Mg<sub>2</sub>Pd<sub>5</sub>P<sub>2</sub> (space group P4/mmm, No. 123) was studied in PBEsol, where its V/N equals 15.1 Å³ per atom.
Within r²SCAN+rVV10, iron disulfide (100) (Pa-3) on an iron diphosphide (101) (Pnnm) substrate is found to have a separation work of 2.83 J m-2, a shortest interatomic distance across the interface of 2.15 Å and a dipole potential step across the interface of -0.268 eV.
Within r2SCAN, NiSi on Si(111) is found to have an interface energy of 1.21 J m-2.
TiN(001) on La2SiO5(100) (X1 oxyorthosilicate structure) was studied in r²SCAN+rVV10 (remark: this method failed a lab check: a work of adhesion's change between two substrates), where its ideal work of separation (W<sub>sep</sub>) equals 1.16 J m-2, its min(W<sub>sep</sub>, 2γ_metal) equals 1.16 J m-2 and its contact angle (CA) equals 111 °.
Within HSE06 + SOC, Al0.1875Ga0.8125N/In0.1875Al0.125Ga0.6875N on Al0.1875Ga0.8125N(10−10) is found to have a conduction band step from Al<sub>0.1875</sub>Ga<sub>0.8125</sub>N to In<sub>0.1875</sub>Al<sub>0.125</sub>Ga<sub>0.6875</sub>N of -0.545 eV, a computed E<sub>g</sub>(Al<sub>0.1875</sub>Ga<sub>0.8125</sub>N) of 3.62 eV and a computed E<sub>g</sub>(In<sub>0.1875</sub>Al<sub>0.125</sub>Ga<sub>0.6875</sub>N) of 2.83 eV.
Within r²SCAN+rVV10 with HSE06 band edges, a potassium lutetium sulfide (10-14) (R-3m)/copper zinc silicon sulfide (010) (Pmn2<sub>1</sub>) stack is found to have a valence band step from Cu<sub>2</sub>ZnSiS<sub>4</sub> to KLuS<sub>2</sub> of 0.0295 eV and a conduction band step from Cu<sub>2</sub>ZnSiS<sub>4</sub> to KLuS<sub>2</sub> of 0.612 eV.
P4/nmm LaOBr(001) on R3m InSe(0001) was studied in r²SCAN+rVV10 with HSE06 band edges, where its valence band step from InSe to LaOBr equals -1.98 eV and its conduction band step from InSe to LaOBr equals 1.92 eV.
holmium arsenide (100) (Fm-3m) on a scandium fluoride (100) (Pm-3m) substrate was studied in r²SCAN+rVV10 (remark: this method failed a lab check: work of separation), where its separation work equals 0.555 J m-2.
Within PBEsol, Sc<sub>6</sub>Mg<sub>2</sub>O (space group Fm-3m, No. 225) is found to have a computed band gap of 0.00 eV.
zinc selenide (110) (F-43m) on a copper indium oxide (11-20) (R-3m) substrate was studied in r²SCAN+rVV10, where its separation work equals 0.639 J m-2, its shortest interatomic distance across the interface equals 1.98 Å and its dipole potential step across the interface equals 0.538 eV.
Nb<sub>3</sub>N<sub>2</sub> (space group Pbcn, No. 60) was studied in r²SCAN+rVV10, where its magnetic moment equals 0.00 Bohr magnetons per atom.
iron(110) on polar orthorhombic hafnia-structured zirconia(110) was studied in r²SCAN+rVV10 with HSE06 band edges, where its E<sub>c</sub> − E<sub>F</sub> at the interface equals 1.84 eV.
Within r²SCAN+rVV10, tantalum(110) (Im-3m) on an indium arsenide (110) (F-43m) substrate (remark: this method failed a lab check: work of separation) is found to have a separation work of 2.57 J m-2.
iridium(111) on niobium pentoxide (100) was studied in r²SCAN+rVV10 (remark: this method failed a lab check: a work of adhesion's change between two substrates), where its ideal work of separation (W<sub>sep</sub>) equals 1.12 J m-2, its min(W<sub>sep</sub>, 2γ_metal) equals 1.12 J m-2 and its contact angle (CA) equals 128 °.
CdZnTe<sub>2</sub>(001) with a ruthenium overlayer was studied in r²SCAN with HSE06 band edges (remark: this method failed a lab check: a barrier's change between two contacts on one III–V crystal; this method failed a lab check: a barrier's change between two nitrides or other such compounds on Si or Ge), where its E<sub>c</sub> − E<sub>F</sub> at the interface equals 0.963 eV and its E<sub>F</sub> − E<sub>v</sub> at the interface equals 0.514 eV.
Within r²SCAN+rVV10, aluminum(111) on corundum-structured alumina(01−12) is found to have an interlayer distance at the interface of 2.00 Å.
Within r2SCAN, Sc<sub>3</sub>CuO (space group Pm-3m, No. 221) is found to have a heat of formation of -1.37 eV per atom.
Within r2SCAN, AlB2-type HfB<sub>2</sub> (space group P6/mmm, No. 191) (partner: Cu(001)) is found to have a W<sub>adh</sub> with Cu(001) (DFT, r²SCAN) of 3.31 J m-2, a wetting ratio W<sub>ad</sub>/2γ with Cu(001) (r²SCAN) of 0.95 and an interface energy γ<sub>int</sub> with the (001) face of copper from r²SCAN of 2.23 J m-2.
Within r2SCAN, Er<sub>2</sub>Ta<sub>3</sub>Ir<sub>15</sub> (112) (space group P4/mmm, No. 123) is found to have a surface formation energy of 2.92 J m-2.
Within r²SCAN+rVV10 with HSE06 band edges, a gold(I) iodide (001) (P4<sub>2</sub>/ncm)/gallium arsenide (110) (F-43m) stack is found to have a valence band step from GaAs to AuI of -0.0586 eV and a conduction band step from GaAs to AuI of 0.737 eV.
Within r²SCAN+rVV10, calcium iodide (0001) (P-3m1) on a Ba<sub>5</sub>Nb<sub>4</sub>O<sub>15</sub>(0001) (P-3m1) substrate is found to have a separation work of 0.234 J m-2, a shortest interatomic distance across the interface of 3.54 Å and a dipole potential step across the interface of 0.219 eV.
Within r²SCAN+rVV10, Ia-3 Gd2O3(110) on I-43d Bi4Ge3O12(110) is found to have a separation work of 1.77 J m-2, a shortest interatomic distance across the interface of 1.79 Å and a dipole potential step across the interface of -1.24 eV.
Within r²SCAN+rVV10, Ba<sub>4</sub>PbTi<sub>3</sub>O<sub>12</sub> (space group Imm2, No. 44) (partner: Ag(001)) is found to have a DFT (r2SCAN+rVV10) work of adhesion to the silver (001) surface of 1.54 J m-2 and a ratio of work of adhesion to work of cohesion for the interface with Ag(001) (DFT, r2SCAN+rVV10) of 0.60.
Pnnm RuP2(010) on P63/mmc WSe2(0001) was studied in r²SCAN+rVV10 with HSE06 band edges, where its valence band step from WSe<sub>2</sub> to RuP<sub>2</sub> equals -0.805 eV and its conduction band step from WSe<sub>2</sub> to RuP<sub>2</sub> equals -1.17 eV.
Within r²SCAN+rVV10 with HSE06 band edges, an yttrium oxyorthogermanate (110) (C2/c)/carbon(100) (Fd-3m) stack is found to have a valence band step from C to Y<sub>2</sub>GeO<sub>5</sub> of -3.05 eV and a conduction band step from C to Y<sub>2</sub>GeO<sub>5</sub> of -2.49 eV.
calcium zirconate (010) (Pnma) on a barium titanate (100) (P4mm) substrate was studied in r²SCAN+rVV10, where its separation work equals 2.94 J m-2, its shortest interatomic distance across the interface equals 1.91 Å and its dipole potential step across the interface equals -2.13 eV.
FeCo(110) (Pm-3m) on a boron(11-20) (R-3m) substrate, lattice match 2 was studied in r²SCAN+rVV10, where its shortest interatomic distance across the interface equals 2.01 Å and its dipole potential step across the interface equals 0.785 eV.
the interface of InGaAs (In fraction 0.1875) with InAlP (In fraction 0.3125) on GaAs(001) was studied in HSE06 + SOC, where its conduction band step from In<sub>0.1875</sub>Ga<sub>0.8125</sub>As to In<sub>0.3125</sub>Al<sub>0.6875</sub>P equals 0.183 eV, its valence band step from In<sub>0.3125</sub>Al<sub>0.6875</sub>P to In<sub>0.1875</sub>Ga<sub>0.8125</sub>As equals 0.869 eV, its computed E<sub>g</sub>(In<sub>0.1875</sub>Ga<sub>0.8125</sub>As) equals 1.03 eV and its computed E<sub>g</sub>(In<sub>0.3125</sub>Al<sub>0.6875</sub>P) equals 2.09 eV.
Within r²SCAN+rVV10, iridium(001) on magnesium carbonate (10−14) is found to have an interlayer distance at the interface of 2.05 Å.
an indium phosphide (100) (F-43m)/ruthenium diphosphide (101) (Pnnm) stack was studied in r²SCAN+rVV10 with HSE06 band edges, where its valence band step from RuP<sub>2</sub> to InP equals -0.349 eV and its conduction band step from RuP<sub>2</sub> to InP equals -0.0130 eV.
Within r2SCAN, SiGe(001) with a lutetium overlayer is found to have an interface energy of -2.91 J m-2.
Within r²SCAN+rVV10, sodium tetrafluoroaluminate (010) (Cmcm) on a tungsten trioxide (001) (P4/nmm) substrate is found to have a separation work of 0.184 J m-2, a shortest interatomic distance across the interface of 2.44 Å and a dipole potential step across the interface of 0.332 eV.